{"formula": "FeTiSnO6", "sg": "P-421m", "xc": "r2SCAN+U+rVV10", "atomic volume [Å3/atom]": 11}